Simulation summary

PBEsol on HSE06 geometries run on monoclinic hafnium(IV) oxide [P2_1/c, No. 14], nearest-neighbor N_O–F_i pair, -1 charge state, spin-1/2, at the O site with 3 Hf neighbors at an average distance of 2.08 Å, near-C1 symmetry (remark: this charge is never the stable one) finished: net spin on all the F atoms = 0.10 electrons, net spin on all the Hf atoms = 0.02 electrons, net spin on all the N atoms = 0.72 electrons, net spin on all the O atoms = 0.16 electrons
PBEsol on HSE06 geometries run on GaN (gallium mononitride), nearest-neighbor V_Ga–F_i pair, +1 charge state, S = 3/2, near-C3v symmetry (remark: a state with opposed spins is lower; the ground state is unsure) finished: net spin on all the F atoms = 0.08 electrons, net spin on all the Ga atoms = 0.03 electrons, net spin on all the N atoms = 2.89 electrons
r2SCAN on HSE06 geometries run on α-quartz silicon(IV) oxide, nearest-neighbor F_O–Ge_Si pair, spin-1/2 center with charge 0 and roughly C1 symmetry finished: net spin on all the F atoms = 0.00 electrons, net spin on all the Ge atoms = 0.53 electrons, net spin on all the O atoms = 0.46 electrons, net spin on all the Si atoms = 0.01 electrons
r2SCAN on HSE06 geometries run on monoclinic zirconium(IV) oxide, nearest-neighbor F_i–H_i pair, spin-1/2 center with charge -1 and roughly C1 symmetry (remark: this charge is never the stable one) finished: net spin on all the F atoms = 0.00 electrons, net spin on all the H atoms = 0.01 electrons, net spin on all the O atoms = 0.28 electrons, net spin on all the Zr atoms = 0.70 electrons
DD-PBE0 on HSE06 geometries run on bixbyite In2O3 [Ia-3], interstitial F next to interstitial H, charge +1, spin 1/2, about C1 symmetry (remark: the defect's images may have set the spin's place) finished: net spin on all the F atoms = 0.02 electrons, net spin on all the H atoms = 0.00 electrons, net spin on all the In atoms = -0.03 electrons, net spin on all the O atoms = 1.01 electrons
DD-PBE0 on HSE06 geometries run on InGaZnO4 [P2/m], interstitial F next to interstitial H, Ga and Zn ordered in rows, charge +1, spin 1/2, about C1 symmetry (remark: a lower, rearranged state exists) finished: net spin on all the F atoms = 0.01 electrons, net spin on all the Ga atoms = -0.02 electrons, net spin on all the H atoms = 0.00 electrons, net spin on all the In atoms = 0.00 electrons, net spin on all the O atoms = 1.00 electrons, net spin on all the Zn atoms = 0.01 electrons